Simulation summary

Calculations on the reaction [C5H7O2]* + Ru(EtCp)(dmpd) → dmpd* + [C5H7O2]Ru(EtCp)* (Ru(EtCp)(dmpd) = (2,4-dimethylpentadienyl)(ethylcyclopentadienyl)ruthenium) at a full inhibitor layer of acetylacetone (enol) (bound by Hacac → C5H7O2* + ½ H2; 3.4 per nm²) on bare TiN(100) surface (1.78 nm² supercell) with optB88-vdW//r2SCAN+rVV10 (remark: not checked against measurements; from a constrained structure, not a true saddle; its electronic state is in doubt) yield a barrier height measured from the adsorbed state of 6.55 eV.
With PBEsol + Boltzmann transport with a constant mean free path, we obtain for MnP-type IrSi (DFT-r2SCAN optimised structure, b_0 < a_0 < c_0) (remark: the same calculation in r2SCAN missed its lab check; the lattice has imaginary phonons at 295 K in one or more functionals; so anisotropic that a polycrystal's value can lie far from the mean) an initial slope dρ_H/dB of the ordinary Hall resistivity for B ∥ a at 295 K (negative if electron-like) of 5.75 ×10⁻¹⁰ m³/C, an ordinary R_H at 295 K (H ∥ b, low-field limit, negative if electron-like) of 7.43 ×10⁻¹⁰ m³/C, a low-field ordinary Hall coefficient R_H at 295 K for B ∥ c of 3.96 ×10⁻¹⁰ m³/C and an orientation-averaged normal Hall coefficient at 295 K (low field, negative for n-type conduction) of 5.71 ×10⁻¹⁰ m³/C.
Calculations on initially bare β-Si3N4(10-10), after replacing 1.5 N per nm² by 3 F each (1.32 nm² cell) with r2SCAN+rVV10 (remark: a rebuilt layer, which a real surface needn't reach) yield a change in the vacuum level from the unmodified surface, with potentials aligned deep in the slab of 0.39 eV.
Calculations on Cr on Ga's site at the As core of the 30° Shockley partial in GaAs [F-43m] (Burgers vector 1/6⟨112⟩, line along ⟨110⟩, glide plane (111), core structure: glide set, with its core atoms paired along the line, one defect per 16.0 Å of line) with r²SCAN (remark: this method missed its lab check in Si; includes the potential of a charged line, which depends on the cell) yield a binding energy to the dislocation (positive = attractive) at a Fermi level 0.1 eV above the VBM of 0.58 eV and a binding energy to the dislocation (positive = attractive) at a Fermi level 0.65 eV above the VBM of 1.09 eV.
Calculations on a Zn atom (bonded to 3 O and 1 H; to 4 O without the defect; 1.97 Å from the defect) at an O vacancy holding two H (charge +2; as one H on metal and a hydroxyl; the missing O was bonded to 2 In, 1 Ga and 1 Zn; nearest metals Ga at 1.9 Å, Zn at 2.1 Å, In at 2.3 Å, In at 2.5 Å and Zn at 3.3 Å) in melt-quenched amorphous InGaZnO4 (quench rate 3 K/ps) with HSE06 on r2SCAN geometries (remark: such values missed their lab check; a learned potential made the glass) yield a zinc-67 quadrupolar coupling C_Q of -39.9 MHz.
With optB88-vdW//rev-vdW-DF2, we obtain for the reaction RuO(PhEt)* → Ru(PhEt)* + O* on Ru(10-15) (PhEt: ethylbenzene) (remark: the same calculation in rev-vdW-DF2 missed its lab check; the barrier may be too low, as DFT didn't follow the whole path) an activation barrier relative to the adsorbed reactant of 0.26 eV.
With ωB97M-V//ωB97X-D3(BJ), we obtain for gaseous FeCl2(CO)4 (name: tetracarbonyldichloroiron) an electronic energy of the quintet relative to the singlet of 0.47 eV.
Calculations on the gas-phase reaction Ni(vtms)(CO)3 → Ni(vtms)(CO)2 + CO (vtms: vinyltrimethylsilane) with CCSD(T)//PBE0-D3(BJ) yield a ΔH_diss(298 K) of the bond of 76.7 kJ/mol.
Calculations on orthorhombic Sn2Ta [Fddd] (r2SCAN-relaxed structure, a < b < c) with PBEsol + Boltzmann transport with a constant mean free path (remark: not checked against measurements) yield a three-axis average of the transverse orbital MR at a field-mean free path product of 100 T nm of 4.7 %, a three-axis average of the transverse orbital MR at a field-mean free path product of 1000 T nm of 95 %, an ordinary (orbital) longitudinal magnetoresistance averaged over three axes at a field–mean-free-path product of 100 T nm of 2.1 % and an ordinary (orbital) longitudinal magnetoresistance averaged over three axes at a field–mean-free-path product of 1000 T nm of 29 %.
Calculations on Zn at the fcc Rh Σ5 (310)[001] symmetric tilt GB (substitutional at the most compressed Rh site, one solute per 0.91 nm²) with r²SCAN (remark: this method missed its lab check) yield a segregation energy relative to a substitutional site in bulk Rh (negative = favorable segregation) of 0.00 eV.
With r²SCAN, we obtain for H_i near the interfaces of HfO2 with a SiO2 interlayer on Si(001) (0.7 Å on the Si side of interface 1, the top Si(001) face under SiO2, coordinated by 2 Si at charge +1 and by 1 Si at charge -1) (remark: one site in one model; the same calculation in HSE06 missed its lab check) a U_eff (q = 0) of 0.06 eV.
With r2SCAN+rVV10, we obtain for the reaction Ru(tmm)(CO)3 → Ru(tmm)(CO)2* + CO* (Ru(tmm)(CO)3 = tricarbonyl(trimethylenemethane)ruthenium) at a full inhibitor layer of aniline (bound by aniline → aniline*; 1.8 per nm²) on bare Pt(111) slab (1.67 nm² supercell) (remark: not checked against measurements; the inhibitors move aside, over an unknown barrier; the top may be a constrained point on the way into the layer) an apparent barrier (transition state vs. separated reactants) of -0.32 eV and a transition-state destabilization by the inhibitor (positive if raised), inhibited minus uninhibited surface at their respective best sites of 3.38 eV.
With ωB97M-V//ωB97X-D3(BJ), we obtain for an intermediate of the gas-phase ligand exchange Cu(iPr-amd) + SiH3N(CH3)2 → Cu(N(CH3)2) + SiH3N(C(CH3)(NCH(CH3)2))(CH(CH3)2) (singlet, with both the old and the new bonds; iPr-amd: N,N'-diisopropylacetamidinate) (remark: not checked against measurements) an enthalpy relative to the separated reactants at 298 K of -94.0 kJ/mol.
With PBEsol, we obtain for the band of the antisymmetric Mo-O stretch of O bonded to Hf and Mo (mixed with the bend of OH bonded to two Hf; 3 modes per cell) at the reacting site after the step O-H* + MoO2Cl2 → O-MoO2Cl* + HCl on hydroxylated m-HfO2(-111) with 2.3 terminal and 2.3 bridging OH groups per nm² (cell area 1.3 nm²) (remark: such values missed their lab check in r2SCAN+rVV10; the product may have lower forms) an intensity-weighted ⟨ν̃_harm⟩ of 852 cm⁻¹.
Calculations on the Σ29 (423)[11-2] symmetric tilt grain boundary in CsCl-type RhAl with r²SCAN yield a minimum Al-Al distance of 2.50 Å, a minimum Al-Rh distance of 2.35 Å and a minimum Rh-Rh distance of 2.73 Å.
With r²SCAN, we obtain for antipolar orthorhombic (Pbca) Hf0.5Zr0.5O2 with Gd on 6.25% of the cation sites and compensating vacancies on 1.56% of the O sites (clamped to the polar phase's (001) plane at -1% biaxial strain, in its own lowest orientation, one quasi-random Hf15Zr15Gd2O63 cell) (remark: not checked against measurements) a minimum pseudocubic lattice parameter of 5.020 Å, an intermediate pseudocubic lattice parameter of 5.134 Å and a longest pseudocubic lattice parameter of 5.231 Å.